DFT results

[transition-state theory on rev-vdW-DF2//r2SCAN+rVV10 (no better than guessing on published processes)] bare W(110) versus amorphous Si3N4 with 4.3 NH2 and 4.3 NH per nm², initial uptake of Mo(CO)6 after the inhibitor isopropanol (100 Pa; a full layer wherever it stays), precursor at 10 Pa (remark: this method missed its lab check on sticking probabilities; first steps on ideal surfaces, not a film's selectivity; one patch of a glass that a learned potential made; the slab has a lower form; this approach missed its lab check on selectivity; uptake on Si3N4 is rough; uptake on W(110) is rough): log10 of the uptake rate ratio of W(110) to Si3N4 at 150 °C = -6.5, log10 of the uptake rate ratio of W(110) to Si3N4 at 250 °C = -5.6, log10 of the uptake rate ratio of W(110) to Si3N4 at 350 °C = -5.0